* cubic BaTiO<sub>3</sub>, +5.4% shear, axes [110] and [001]: DFT-PBE (remark: doubtful) hole mass (harmonic mean over directions) 1.254 m_e
* WB<sub>4</sub> (space group Immm, #71): revTPSS (remark: doubtful: it includes the strain energy of another functional's geometry) energy of formation -0.14 eV per atom